Calculated properties

EAM (force field) predicts that Co8Ni (I4/mmm) has a bulk modulus B_0 of 177 GPa.